DFT results

Formula; Symmetry; Theory; Result
tetragonal TaRhPd intermetallic; I4mm, tetragonal; r2SCAN; "plasma frequency 4.02 eV; rms Fermi velocity 4.15 ×10⁵ m/s; resistivity times mean free path 14.3 ×10⁻¹⁶ Ω m²; lowest plasma frequency 3.43 eV; highest plasma frequency 4.29 eV; resistivity times mean free path along best axis 12.0 ×10⁻¹⁶ Ω m²"
Sr2AgAl4Si3; P-4m2; r2SCAN; "plasma frequency 4.28 eV; rms Fermi velocity 6.59 ×10⁵ m/s; resistivity times mean free path 20.8 ×10⁻¹⁶ Ω m²; lowest plasma frequency 1.34 eV; highest plasma frequency 5.15 eV; resistivity times mean free path along best axis 14.7 ×10⁻¹⁶ Ω m²"
orthorhombic In₅Sn₂Bi intermetallic; Pbam, orthorhombic; r2SCAN; "plasma frequency 5.10 eV; rms Fermi velocity 8.41 ×10⁵ m/s; resistivity times mean free path 17.2 ×10⁻¹⁶ Ω m²; lowest plasma frequency 3.92 eV; highest plasma frequency 5.81 eV; resistivity times mean free path along best axis 14.6 ×10⁻¹⁶ Ω m²"
orthorhombic AgInSn intermetallic; Ima2, orthorhombic; r2SCAN; "plasma frequency 6.96 eV; rms Fermi velocity 10.3 ×10⁵ m/s; resistivity times mean free path 11.2 ×10⁻¹⁶ Ω m²; lowest plasma frequency 6.76 eV; highest plasma frequency 7.19 eV; resistivity times mean free path along best axis 10.6 ×10⁻¹⁶ Ω m²"
Na2CoMn2S6; C2/m; r2SCAN; "plasma frequency 1.16 eV; rms Fermi velocity 1.86 ×10⁵ m/s; resistivity times mean free path 73.0 ×10⁻¹⁶ Ω m²; lowest plasma frequency 0.79 eV; highest plasma frequency 1.59 eV; resistivity times mean free path along best axis 43.8 ×10⁻¹⁶ Ω m²"
tetragonal calcium rhodium zinc boride (CaRh₂Zn₂B); P4/mmm, tetragonal; r2SCAN; "plasma frequency 4.15 eV; rms Fermi velocity 5.33 ×10⁵ m/s; resistivity times mean free path 16.1 ×10⁻¹⁶ Ω m²; lowest plasma frequency 4.05 eV; highest plasma frequency 4.34 eV; resistivity times mean free path along best axis 15.2 ×10⁻¹⁶ Ω m²"
rhombohedral CaNiCuAl intermetallic; R3m, rhombohedral; r2SCAN; "plasma frequency 5.79 eV; rms Fermi velocity 6.77 ×10⁵ m/s; resistivity times mean free path 10.8 ×10⁻¹⁶ Ω m²; lowest plasma frequency 3.36 eV; highest plasma frequency 6.69 eV; resistivity times mean free path along best axis 8.31 ×10⁻¹⁶ Ω m²"
La4CuGa; P21/m; r2SCAN; "plasma frequency 2.34 eV; rms Fermi velocity 2.62 ×10⁵ m/s; resistivity times mean free path 25.3 ×10⁻¹⁶ Ω m²; lowest plasma frequency 2.29 eV; highest plasma frequency 2.44 eV; resistivity times mean free path along best axis 23.5 ×10⁻¹⁶ Ω m²"
cubic zirconium ruthenium carbide (ZrRu₃C); Pm3̄m, cubic; r2SCAN; "plasma frequency 4.18 eV; rms Fermi velocity 5.75 ×10⁵ m/s; resistivity times mean free path 16.4 ×10⁻¹⁶ Ω m²"
monoclinic SrMg₁₁Ag intermetallic; C2/m, monoclinic; r2SCAN; "plasma frequency 4.83 eV; rms Fermi velocity 6.73 ×10⁵ m/s; resistivity times mean free path 15.4 ×10⁻¹⁶ Ω m²; lowest plasma frequency 4.59 eV; highest plasma frequency 5.27 eV; resistivity times mean free path along best axis 13.9 ×10⁻¹⁶ Ω m²"
tetragonal Nb₄Ru₅In intermetallic; P4/mmm, tetragonal; r2SCAN; "plasma frequency 3.63 eV; rms Fermi velocity 2.94 ×10⁵ m/s; resistivity times mean free path 12.3 ×10⁻¹⁶ Ω m²; lowest plasma frequency 1.31 eV; highest plasma frequency 4.35 eV; resistivity times mean free path along best axis 8.69 ×10⁻¹⁶ Ω m²"
Hf3V8W; P3m1; r2SCAN; "plasma frequency 2.41 eV; rms Fermi velocity 1.48 ×10⁵ m/s; resistivity times mean free path 13.8 ×10⁻¹⁶ Ω m²; lowest plasma frequency 2.21 eV; highest plasma frequency 2.50 eV; resistivity times mean free path along best axis 12.8 ×10⁻¹⁶ Ω m²"
orthorhombic Sr₃Ag₄In₄ intermetallic; Immm, orthorhombic; r2SCAN; "plasma frequency 4.54 eV; rms Fermi velocity 6.01 ×10⁵ m/s; resistivity times mean free path 15.7 ×10⁻¹⁶ Ω m²; lowest plasma frequency 3.54 eV; highest plasma frequency 5.11 eV; resistivity times mean free path along best axis 12.9 ×10⁻¹⁶ Ω m²"
Ti3Co; Cmcm; r2SCAN; "plasma frequency 1.61 eV; rms Fermi velocity 1.43 ×10⁵ m/s; resistivity times mean free path 30.0 ×10⁻¹⁶ Ω m²; lowest plasma frequency 1.04 eV; highest plasma frequency 1.88 eV; resistivity times mean free path along best axis 22.7 ×10⁻¹⁶ Ω m²"
monoclinic Sr₂Ag₄Zn intermetallic; P2₁/m, monoclinic; r2SCAN; "plasma frequency 3.63 eV; rms Fermi velocity 5.56 ×10⁵ m/s; resistivity times mean free path 22.8 ×10⁻¹⁶ Ω m²; lowest plasma frequency 2.81 eV; highest plasma frequency 4.33 eV; resistivity times mean free path along best axis 17.3 ×10⁻¹⁶ Ω m²"
Sc2Ga9Al; P4/mmm; r2SCAN; "plasma frequency 6.33 eV; rms Fermi velocity 8.06 ×10⁵ m/s; resistivity times mean free path 10.9 ×10⁻¹⁶ Ω m²; lowest plasma frequency 5.40 eV; highest plasma frequency 6.75 eV; resistivity times mean free path along best axis 9.88 ×10⁻¹⁶ Ω m²"
tetragonal Nb₂WFe intermetallic; P4/mmm, tetragonal; r2SCAN; "plasma frequency 5.74 eV; rms Fermi velocity 5.32 ×10⁵ m/s; resistivity times mean free path 8.97 ×10⁻¹⁶ Ω m²; lowest plasma frequency 5.65 eV; highest plasma frequency 5.92 eV; resistivity times mean free path along best axis 8.61 ×10⁻¹⁶ Ω m²"
orthorhombic La₃Ni intermetallic; Pnma, orthorhombic; r2SCAN; "plasma frequency 2.22 eV; rms Fermi velocity 2.55 ×10⁵ m/s; resistivity times mean free path 27.4 ×10⁻¹⁶ Ω m²; lowest plasma frequency 2.12 eV; highest plasma frequency 2.34 eV; resistivity times mean free path along best axis 25.7 ×10⁻¹⁶ Ω m²"
tetragonal NH₄CuCl₃; P4̄m2, tetragonal; r2SCAN+U; "plasma frequency 2.23 eV; rms Fermi velocity 4.41 ×10⁵ m/s; resistivity times mean free path 45.5 ×10⁻¹⁶ Ω m²; lowest plasma frequency 0.31 eV; highest plasma frequency 2.72 eV; resistivity times mean free path along best axis 30.6 ×10⁻¹⁶ Ω m²"
tetragonal LaRh₂Cu₄ intermetallic; I4/mmm, tetragonal; r2SCAN; "plasma frequency 3.26 eV; rms Fermi velocity 3.94 ×10⁵ m/s; resistivity times mean free path 20.5 ×10⁻¹⁶ Ω m²; lowest plasma frequency 3.24 eV; highest plasma frequency 3.26 eV; resistivity times mean free path along best axis 20.1 ×10⁻¹⁶ Ω m²"
rhombohedral LaAu₄InAl₂ intermetallic; R3̄m, rhombohedral; r2SCAN; "plasma frequency 5.07 eV; rms Fermi velocity 8.18 ×10⁵ m/s; resistivity times mean free path 16.4 ×10⁻¹⁶ Ω m²; lowest plasma frequency 2.89 eV; highest plasma frequency 5.87 eV; resistivity times mean free path along best axis 12.6 ×10⁻¹⁶ Ω m²"
orthorhombic scandium zirconium phosphide (ScZr₂P₃); Pnma, orthorhombic; r2SCAN; "plasma frequency 4.85 eV; rms Fermi velocity 6.69 ×10⁵ m/s; resistivity times mean free path 14.8 ×10⁻¹⁶ Ω m²; lowest plasma frequency 4.31 eV; highest plasma frequency 5.46 eV; resistivity times mean free path along best axis 11.8 ×10⁻¹⁶ Ω m²"
LaYAlSi; Amm2; r2SCAN; "plasma frequency 2.83 eV; rms Fermi velocity 3.95 ×10⁵ m/s; resistivity times mean free path 25.6 ×10⁻¹⁶ Ω m²; lowest plasma frequency 2.12 eV; highest plasma frequency 3.76 eV; resistivity times mean free path along best axis 16.2 ×10⁻¹⁶ Ω m²"
orthorhombic Sb₂TeSe₅; Cmcm, orthorhombic; r2SCAN+rVV10; "plasma frequency 1.82 eV; rms Fermi velocity 4.89 ×10⁵ m/s; resistivity times mean free path 85.3 ×10⁻¹⁶ Ω m²; lowest plasma frequency 0.43 eV; highest plasma frequency 3.03 eV; resistivity times mean free path along best axis 32.9 ×10⁻¹⁶ Ω m²"